First-principles data

β-phase PbF2(111), ligand transfer F* + Si(CH3)4 → CH3* + SiF(CH3)3, which hands CH3 to a top Pb atom (originally bonded to 7 F), 1.35 nm² surface cell | transition-state theory on r2SCAN+rVV10 (remark: this method missed its lab check on barriers; a lower path may exist; a surface atom is also pulled from its site) | log10 of the rate constant of crossing the barrier in s⁻¹ (from the adsorbed state, 150 °C) -9.6 | log10 of the rate constant of crossing the barrier in s⁻¹ (from the adsorbed state, 250 °C) -5.5 | log10 of the rate constant of crossing the barrier in s⁻¹ (from the adsorbed state, 350 °C) -2.7